Computed values

Compound  Space group  Case  Functional  Electron-phonon mass enhancement parameter λ  Electronic MFP λe (T = 300 K) [nm]  experimental value
rutile IrO2  -  under biaxial strain of -1.5% in the (100) plane  DFT-PBEsol  0.162  15.75  -
γ-HZr  -  under +1.5% shear between [001] and [100]  DFT-PBEsol  0.382  5.131  -
TiW7  Pm-3  -  DFT-PBEsol  0.402  4.907  -
NiB  Cmcm  at 9 GPa  DFT-PBEsol  0.216  12.70  -
Pt  Fm-3m  -  DFT-PBEsol  0.549  5.878  electron–phonon coupling constant 0.6 (empirical, from tunnelling, Tc and specific heat)
fcc Au  -  -  DFT-r2SCAN  0.207  30.70  electron–phonon coupling constant 0.13 (femtosecond pump-probe reflectivity)
NaCl-type LaTe  -  -  DFT-PBEsol  0.412  5.993  -
CdLi  Fd-3m  with the lattice vectors of LiAl  DFT-r2SCAN  0.344  16.34  -